{"formula": "ZrSnO4", "sg": "Cmmm", "xc": "MACE-MPA-0 (machine-learned potential)", "volume [Å³/atom]": 13.0}
{"formula": "Cu₂O", "sg": "Pn3̄m, #224", "case": "+1% uniaxial strain along [110]", "xc": "MACE-MPA-0 (machine-learned potential)", "energy relative to the unstrained cell [meV/atom]": 0.094, "uniaxial stress, positive in tension [GPa]": 0.228}
{"formula": "LiCaSb", "sg": "P4/nmm", "case": "+2% biaxial strain in the (001) plane", "xc": "GW (G0W0 from PBE)", "calculated band gap [eV]": 1.75}
{"formula": "GaAgSSe", "sg": "C2, #5", "case": "C2 order", "xc": "PBE", "volume [Å³/atom]": 24.0}
{"formula": "Ge₂PBr", "case": "two-dimensional crystal, +1% biaxial strain in its plane", "xc": "LDA", "mean electron mass [m_e]": 0.18}
{"formula": "As₂GaAlN₄", "sg": "P3m1, #156", "xc": "PBE", "volume [Å³/atom]": 15.1}
{"formula": "hexagonal WC", "case": "-4.5% biaxial strain in the (0001) plane", "xc": "LDA", "calculated band gap [eV]": 0.00, "observed": "unstrained WC (P-6m2): band gap 0 eV (a metal, no gap)"}
{"formula": "Ga₂InSb₂As", "sg": "P3m1, #156", "case": "at 6 GPa", "xc": "PBEsol+SOC", "calculated band gap [eV]": 0.00}
{"formula": "HfZr3O8", "sg": "I-42m", "xc": "rVV10", "remark": "doubtful", "hole mass (harmonic mean over directions) [m_e]": 1.626}
{"formula": "γ-Zn₈Ag₅", "case": "-1.5% uniaxial strain along [111]", "xc": "PBEsol", "remark": "doubtful", "density of states within about 0.4 eV of the Fermi level [states/eV per atom]": 0.194, "energy relative to the unstrained cell [meV/atom]": 0.850}
{"formula": "Ca₄PBiO", "sg": "I4mm, #107", "case": "+1% biaxial strain in the (100) plane, other dimensions held", "xc": "PBE", "mean distance to the nearest neighbour [Å]": 2.613, "shortest distance from P to its first shell of neighbours [Å]": 2.906, "longest distance from P to its first shell of neighbours [Å]": 3.722}
{"formula": "CsH2PO4", "sg": "P21", "case": "-1.6% biaxial strain in the (001) plane", "xc": "PBEsol", "longest distance from P to its first shell of neighbours [Å]": 1.570, "strain normal to the (001) plane [%]": 1.496}
{"formula": "CuAgCl₂", "sg": "P3m1, #156", "case": "+3.6% biaxial strain in the (0001) plane, other dimensions held", "xc": "AM05", "mean electron mass [m_e]": 0.27}
{"formula": "cubic SnCsI₃", "case": "-2.4% biaxial strain in the (111) plane", "xc": "PBE", "calculated smallest direct gap [eV]": 0.401}
{"formula": "Sc3Ga2N5", "sg": "C2/m", "xc": "PBE", "remark": "without LO-TO splitting", "top optical phonon [cm-1]": 591}
{"formula": "NiCoSi", "sg": "F4̄3m, #216", "xc": "LDA", "remark": "doubtful", "net moment [μB/atom]": 0.25}